Simulation summary

Calculations on Hf$_5$MoN$_6$ in P$\bar{6}$2m with rev-vdW-DF2 yield a density of states within about 0.4 eV of the Fermi level of 0.334 states/eV per atom.

With PBEsol+D3, we obtain for a (100)-oriented AgHg$_2$AlSe$_4$ surface in I$\bar{4}$2m (6.0 Å film) an electron affinity of 4.02 eV.

Calculations on a neutral native manganese interstitial in FrMnBr$_3$ in P6$_3$/mmc (30-atom cell, from the pure elements) with TM (remark: not the ground state; doubtful: it includes the strain energy of another functional's geometry) yield a formation energy of 3.55 eV.

Calculations on a (010)-oriented InGeTe$_3$ surface in P2$_1$/m (10.6 Å film) with HSE06 hybrid DFT yield a work function of 5.21 eV.

Calculations on a (110) film of ScPtSn (about 9 Å thick, with Au for the outermost Pt) with DFT-LDA yield a density of states within about 0.2 eV of the Fermi level of 0.891 states/eV per atom.

Calculations on Sr$_5$AgO$_6$ in C2/m with r2SCAN meta-GGA yield a density of states within about 0.4 eV of the Fermi level of 0.347 states/eV per atom.

With r2SCAN+rVV10, we obtain for A15 Cr$_3$Rh a density of states within about 0.4 eV of the Fermi level of 1.362 states/eV per atom.

Calculations on a sheet of TiMn$_2$S$_6$ in C2/m (1 layer) with rVV10 yield a work function of 5.88 eV.

Calculations on LuIrSn in P-62m with BEEF-vdW (remark: doubtful: it includes the strain energy of another functional's geometry) yield a formation energy of -0.77 eV per atom.

With MACE-MPA-0 (machine-learned potential), we obtain for a neutral Se-on-S antisite (site 3 of 3) in GaAsS3Se in P1 (36-atom cell, from the pure elements) a formation energy of 0.06 eV.

With HSE06 hybrid DFT, we obtain for neutral antisite arsenic on the phosphorus sublattice (next to 3 Al and 1 In) in InAl$_2$P$_2$As in Cm (36-atom cell) a calculated widest gap near the Fermi level of 2.184 eV and a calculated gap between filled and empty levels of 2.184 eV.

Calculations on a neutral vacant nitrogen site (next to 1 Mo, 2 Ti and 3 Zr) in Zr$_3$TiMo$_2$N$_6$ in P$\bar{1}$ (36-atom cell, from the pure elements) with MS-B86bl (remark: doubtful: it includes the strain energy of another functional's geometry) yield a formation energy of 3.07 eV.

Calculations on a bismuth-on-germanium substitution in thortveitite-type Sc$_2$Ge$_2$O$_7$ (1 in 6) with rev-vdW-DF2 yield a net spin moment of the cell of 0.999 μB and a largest spin moment on one atom of 0.197 μB.

With HSE06 hybrid DFT, we obtain for a (001)-oriented ZnGeO$_3$ surface in Pnma (5.0 Å film) a calculated smallest direct gap of 3.422 eV.

With CAM-B3LYP, we obtain for a neutral vacant manganese site in H$_2$MnAsO$_5$ in C2/c (36-atom cell) (remark: not the ground state) a calculated widest gap near the Fermi level of 4.495 eV, a calculated gap between filled and empty levels of 4.495 eV, a net spin moment of the cell of 9 μB and a largest spin moment on one atom of 2.696 μB.

Calculations on Sr$_4$Pb$_4$S$_4$TeSe$_3$ in R3m with OFR2 yield a hole mass (harmonic mean over directions) of 0.427 m_e.

Calculations on neutral antisite germanium on the tin sublattice in SnGe$_3$ in R$\bar{3}$m (32-atom cell) with DFT (PBEsol) yield a density of states within about 0.4 eV of the Fermi level of 0.086 states/eV per atom.

Calculations on neutral antisite germanium on the copper sublattice (site 2 of 3) in La$_2$AgCu$_4$Ge$_3$ in P$\bar{4}$m2 (30-atom cell) with r2SCAN+SOC yield a density of states within about 0.4 eV of the Fermi level of 0.406 states/eV per atom.

Calculations on D03 Fe$_3$Ga with PBEsol+DMFT yield a largest lasting moment of a d shell in the paramagnet of 2.350 μB and a largest instantaneous moment of a d shell of 2.629 μB.

Calculations on a (110)-oriented CoPt$_4$Ni surface in P4/mmm (5.7 Å film) with HSE06 hybrid DFT (remark: doubtful) yield a work function of 5.16 eV.

Calculations on a carbon-on-nitrogen substitution (site 2 of 3) in Hf$_3$Zr$_2$TiN$_6$ in P$\bar{3}$m1 (1 in 24) with DFT (PBEsol) yield a density of states within about 0.4 eV of the Fermi level of 0.319 states/eV per atom.

Calculations on an aluminum-on-manganese substitution in Na$_2$MnSnO$_4$ in P2/m (1 in 4) with r2SCAN meta-GGA yield a substitution energy of -1.45 eV.

With rVV10, we obtain for ZrTi2Se6 in C2/m a volume of 24.4 Å³ per atom.

Calculations on matlockite-type EuOCl with HSE06 hybrid DFT yield a largest spin moment on one atom of 5.963 μB.

With SCAN+rVV10, we obtain for neutral antisite aluminum on the gold sublattice (12-fold site) in Au$_7$Al$_3$ in P6$_3$mc (40-atom cell) a density of states within about 0.4 eV of the Fermi level of 0.284 states/eV per atom.

Calculations on a (110)-oriented PdNi$_2$Sn$_4$ surface in C2/m (7.8 Å film) with DFT (PBEsol) yield a work function of 4.55 eV.

Calculations on TiNb in I4/mmm with r2SCAN+SOC yield a density of states within about 0.2 eV of the Fermi level of 1.687 states/eV per atom.

Calculations on a (001)-oriented Co$_2$PtNi$_2$ surface in C2/m (12.1 Å film) with DFT (PBEsol) yield a density of states within about 0.2 eV of the Fermi level of 1.283 states/eV per atom, a spin polarisation near the Fermi level of -72.68 % and a largest spin moment on one atom of 2.028 μB.

With HSE06 hybrid DFT, we obtain for a (100)-oriented HfNb$_2$Ga$_2$ surface in P4/mbm (10.5 Å film) (remark: doubtful: it includes the strain energy of another functional's geometry) a surface energy of 2.69 J/m².

Calculations on neutral antisite sulfur on the indium sublattice (next to 1 In, 1 S and 2 Te) in In$_2$TeS in Pmn2$_1$ (32-atom cell, from the pure elements) with r2SCAN meta-GGA (remark: doubtful: it includes the strain energy of another functional's geometry) yield a formation energy of 2.19 eV.

With HSE06 hybrid DFT, we obtain for BaTa2Se2S4 in Cm an electron effective mass of 0.90 electron masses.

Calculations on a (100)-oriented Au$_4$Si surface in C222$_1$ (11.7 Å film) with HSE06 hybrid DFT yield a calculated band gap of 0.00 eV.